Calculated properties

Within the study of a defect in HSE06 (with r2SCAN's lattice and size correction), Sb at the Ti position in LiNbO3-type magnesium titanium trioxide (R3c, rhombohedral) is found to have a Sb's donor level below the conduction-band bottom, by HSE06 of 0.94 eV, a defect's acceptor level by HSE06, above the valence-band top of 4.35 eV and a defect's deepest level by HSE06, from the nearer band edge of 0.94 eV. Sb at the Ti position in Ca₂HfTiO₆ (P2₁/c, monoclinic) was studied in the study of a defect in HSE06 (with r2SCAN's lattice and size correction), where its Sb's donor level below the conduction-band bottom, by HSE06 equals 0.32 eV and its defect's deepest level by HSE06, from the nearer band edge equals 0.32 eV.